Computed values

At the r²SCAN level, cleavage through a sheet of S on Cu sites in the (111) plane of Cu in Fm-3m (4.52 S per nm² or 1 per 4 primitive cells of the plane, neutral cell, cut between atomic planes 2.06 Å apart) (remark: this method missed its lab check) shows a change in relaxed work of separation per S atom (bulk-to-surface segregation energy, negative if embrittling) of -1.50 eV and a relative change in relaxed cleavage energy compared with the pristine crystal of -34.6 %.
According to r2SCAN+rVV10 on r2SCAN geometries, cleavage through a sheet of S on Mo sites in the (110) plane of Mo in Im-3m (3.56 S per nm² or 1 per 4 primitive cells of the plane, neutral cell, cut between atomic planes 2.23 Å apart) (remark: the same calculation in r2SCAN missed its lab check) has a change in relaxed work of separation per S atom (bulk-to-surface segregation energy, negative if embrittling) of -2.91 eV and a relative change in relaxed cleavage energy compared with the pristine crystal of -24.7 %.